* YAl3Si2O10 (Pnn2): SevenNet-l3i5 (machine-learned potential) ΔH_f -2.93 eV/atom